Simulation summary

| compound | symmetry | theory | computed band gap [eV] |
|---|---|---|---|
| gallium indium selenide GaInSe3 | No. 36 | HSE06+D3 | 1.89 |